Computed values

[LDA] a bilayer of SnSSe (S-Sn-Se from the bottom) in AbC AcB stacking, sites lettered from the bottom, anions in capitals (remark: not checked against measurements): valence-band maximum (VBM) vs. vacuum above the slab = -5.935 eV, conduction-band minimum (CBM) measured from the upper-surface vacuum level = -5.359 eV
[r²SCAN+rVV10] a parallel bilayer of MgCl2 on ZrS2 in AbC BcA stacking, sites lettered from the bottom, anions in capitals, strained to a common lattice (remark: not checked against measurements): absolute Γ-point VBM position (referenced to the vacuum above) = -6.708 eV, layer 1 character of the valence-band maximum (bottom layer = 1) = 100 %, layer 2 character of the valence-band maximum (bottom layer = 1) = 0.00 %, M-point conduction-band minimum (CBM) measured from the upper-surface vacuum level = -5.258 eV, layer 1 character of the conduction-band minimum (bottom layer = 1) = 100 %, layer 2 character of the conduction-band minimum (bottom layer = 1) = 0.00 %
[rev-vdW-DF2] bilayer of PtSSe (S-Pt-Se from the bottom) on PtSSe (Se-Pt-S from the bottom) in AcB AcB stacking, site order: bottom to top, uppercase = anion (remark: not checked against measurements): valence-band maximum (VBM) vs. vacuum above the slab = -4.953 eV, conduction-band minimum (CBM) measured from the upper-surface vacuum level = -4.563 eV
[r²SCAN+rVV10] an SnS-type monolayer of SiS, relaxed from a polar start (remark: not checked against measurements; another form is lower than the polar one): absolute Γ-point VBM position (referenced to the vacuum above) = -5.513 eV, conduction band minimum at 0.83 of the way along Γ–Y relative to the top vacuum level = -3.916 eV
[rev-vdW-DF2] parallel bilayer of Bi2SeTe2 in AbCaB CaBcA stacking, site order: bottom to top, uppercase = anion (remark: not checked against measurements): valence-band maximum (VBM) vs. vacuum above the slab = -5.307 eV, conduction-band minimum (CBM) measured from the upper-surface vacuum level = -4.780 eV
[LDA] few-layer WSe2 (N = 6) with AbA BcB CaC BcB CaC BcB stacking, site order: bottom to top, uppercase = anion (remark: not checked against measurements): valence-band maximum (VBM) vs. vacuum above the slab = -5.022 eV, conduction-band minimum (CBM) measured from the upper-surface vacuum level = -4.070 eV
[rev-vdW-DF2] ZrSSe/SnS2 heterobilayer (top/bottom) in AbC/BaC stacking, upper layer Se-Zr-S bottom to top, site order bottom to top, uppercase = anion, coherently strained layers (remark: not checked against measurements): valence-band maximum (VBM) vs. vacuum above the slab = -5.979 eV, conduction-band minimum (CBM) measured from the upper-surface vacuum level = -5.516 eV
[r²SCAN+rVV10] a bilayer of GaSe-type Ga2SSe (Se-Ga-Ga-S from the bottom) on GaS in AbbA BaaB stacking, sites lettered from the bottom, anions in capitals, strained to a common lattice (remark: not checked against measurements): VBM energy at 0.17 of the way from Γ to K, with the vacuum level above the slab set to zero = -6.230 eV, layer 1 character of the valence-band maximum (bottom layer = 1) = 38 %, layer 2 character of the valence-band maximum (bottom layer = 1) = 62 %, M-point conduction-band minimum (CBM) measured from the upper-surface vacuum level = -4.017 eV, layer 1 character of the conduction-band minimum (bottom layer = 1) = 86 %, layer 2 character of the conduction-band minimum (bottom layer = 1) = 14 %